First-principles data

Crystal	Symmetry	Method	Remark	Result	measured
AlZnIr4B4	C2/m, monoclinic	PET-OMat-S (machine-learned potential)	doubtful: it relaxed to a cell whose proportions differ from the given one's by over 8%	cell volume per atom 11.3 A^3/atom	-
Si	C2/m	LDA	-	theoretical bandgap energy 0.17 eV	Si (diamond, Fd-3m): band gap 1.11 eV (298 K)